Calculated properties

1. rhombohedral LiNbO3 [R3c, #161], Ni-for-Nb substitution (Ni_Nb): r2SCAN (remark: this charge state isn't settled) distance from the Ni atom to its nearest neighbour, O (charge +2) 1.81 Å, displacement of the Ni atom from the lattice site (charge +2) 0.48 Å, distance from the Ni atom to its nearest neighbour, O (charge +1) 1.83 Å, displacement of the Ni atom from the lattice site (charge +1) 0.37 Å, distance from the Ni atom to its nearest neighbour, O (charge -2) 1.90 Å, displacement of the Ni atom from the lattice site (charge -2) 0.12 Å
2. HfO2 [P42/nmc, #137], Ni-for-Hf substitution (Ni_Hf): HSE06 distance from the Ni atom to its nearest neighbour, O (charge +6) 1.80 Å, displacement of the Ni atom from the lattice site (charge +6) 0.58 Å, distance from the Ni atom to its nearest neighbour, O (charge +5) 1.80 Å, displacement of the Ni atom from the lattice site (charge +5) 0.51 Å, distance from the Ni atom to its nearest neighbour, O (charge +4) 1.78 Å, displacement of the Ni atom from the lattice site (charge +4) 0.43 Å
3. ZrSiO4 [I41/amd], Ni on Si's site: HSE06 distance from the Ni atom to its nearest neighbour, O (charge -2) 1.84 Å, displacement of the Ni atom from the lattice site (charge -2) 0.11 Å, distance from the Ni atom to its nearest neighbour, O (charge -3) 1.90 Å, displacement of the Ni atom from the lattice site (charge -3) 0.04 Å